Computed values

compound, case, method, remark, result
"single hydrogen atom at an oxygen vacancy site in amorphous In-Sn-Zn oxide, cation ratio In:Sn:Zn = 3:1:2", "12 sampled sites that can trap electrons, Fermi level at the conduction band minimum", HISS, a learned potential made the glass; not checked against measurements, percentage of sites whose stable charge state is +1 100 %
"single hydrogen atom at an oxygen vacancy site in amorphous In-Ga-Mg oxide, cation ratio In:Ga:Mg = 1:1:1", "12 sampled sites that can trap electrons, Fermi level at the conduction band minimum", hybrid DFT (HSE06), a learned potential made the glass; not checked against measurements, percentage of sites whose stable charge state is +1 83 %; percentage of sites whose stable charge state is -1 17 %